DFT results

compound, symmetry, case, theory, average volume per atom [Å³/atom]
Li₃SbS₄, "I4/mmm, No. 139", under 6 GPa, SevenNet-l3i5 (machine-learned potential), 16.2